Simulation summary

Formula; Symmetry; Case; Method; Result
OsGe₂; C2/m; -; HSE06+SOC; "undoped Seebeck coefficient with scattering by density of states (300 K) 256 μV/K; undoped Seebeck coefficient with scattering by density of states (600 K) 96 μV/K; undoped Seebeck coefficient with scattering by density of states (900 K) 63 μV/K"
FeTeS; Pmn2₁; -; r²SCAN; isochoric specific heat at 298 K 0.310 J/(g K)
BeSiAsP; I2₁2₁2₁; for T = 600 K; r²SCAN; "cubic forces at classical thermal displacements percent of harmonic 20; four phonon percent of heat carrying phonons scattering 14; tunnelling percent of conductivity 0.00"
LiNbO3-type ZnSnO₃; -; conduction-band electrons; HSE06+SOC; "highest power factor over relaxation time (300 K) 2.0 ×10¹⁰ W/(m K² s); highest power factor over relaxation time (600 K) 5.6 ×10¹⁰ W/(m K² s); highest power factor over relaxation time (900 K) 10 ×10¹⁰ W/(m K² s)"